1. defect chalcopyrite CdAl2Se4 in I-4: a thermal average over PBEsol's bands (fitted to HSE06's, with spin-orbit coupling) hole transport effective mass m*σ from HSE06 bands 1.343 m₀
2. AlSb in F4̄3m: a thermal average over PBEsol's bands (fitted to HSE06's, with spin-orbit coupling) hole transport effective mass m*σ from HSE06 bands 0.391 m₀
3. InAlO3 in P63/mmc: a thermal average over PBEsol's bands (fitted to HSE06's) hole transport effective mass m*σ from HSE06 bands 1.871 m₀
4. CdZn3S4 in P-43m: a thermal average over PBEsol's bands (fitted to HSE06's, with spin-orbit coupling) hole transport effective mass m*σ from HSE06 bands 1.012 m₀
5. InSbS3 in Pnma: a thermal average over PBEsol's bands (fitted to HSE06's, with spin-orbit coupling) hole transport effective mass m*σ from HSE06 bands 1.138 m₀
6. Cd₃Te₂S in Imm2, carriers: holes: a thermal average over PBEsol's bands (fitted to HSE06's, with spin-orbit coupling) hole transport effective mass m*σ from HSE06 bands 0.412 m₀
7. InS in P6₃/mmc, carriers: holes: a thermal average over PBEsol's bands (fitted to HSE06's) hole transport effective mass m*σ from HSE06 bands 0.622 m₀
8. TiCaF₆ in Fm3̄m: a thermal average over PBEsol's bands (fitted to HSE06's, with spin-orbit coupling) hole transport effective mass m*σ from HSE06 bands 5.984 m₀